{"formula": "rhombohedral Fe2O6PbZr", "sg": "#146", "xc": "PBE", "remark": "doubtful", "hole mass (harmonic mean over directions) [m_e]": 1.789}
{"formula": "Bi2InGaO6", "sg": "P-6m2", "case": "at 4.5 GPa", "xc": "PBEsol", "volume [Å³/atom]": 13.9}
{"formula": "trigonal GaIn2P3", "sg": "#156", "case": "uniaxial strain ∥ [0001]: +0.75%", "xc": "PBEsol", "mean electron mass [m_e]": 0.06}
{"formula": "trigonal Ga2SSe", "sg": "#156", "case": "under uniaxial strain of +3% in the [1-100] direction, other dimensions fixed", "xc": "PBE+D3(BJ)", "hole mass (harmonic mean over directions) [m_e]": 0.284, "energy relative to the unstrained cell [meV/atom]": 5.814, "uniaxial stress, positive in tension [GPa]": 2.828}